Calculated properties

Task: estimate the r²SCAN+rVV10 result for a neutral As atom on N's site in bare AlN(0001) with a (2×2) Al adatom reconstruction (in-plane supercell area of 1.00 nm²).
Answer: mean length of the As atom's bonds to the host (in the sixth atomic layer) 2.38 Å